compound, space group, case, method, result
Sr2RuS4, I4/mmm, 2 GPa, WC, density of states N(E) averaged over approximately E_F ± 0.2 eV 0.688 states/eV per atom
AlB4N5, I-4m2, -1% biaxial strain in the (100) plane, HSE06, c lattice constant 18.91 Å; crystallographic density D_x 3.573 g/cc; mean nearest-neighbour distance 1.595 Å; min. N–1NN distance 1.568 Å; longest N–X distance (X = first-shell neighbor) 1.589 Å; ε_zz (z normal to the (100) plane) 0.281 %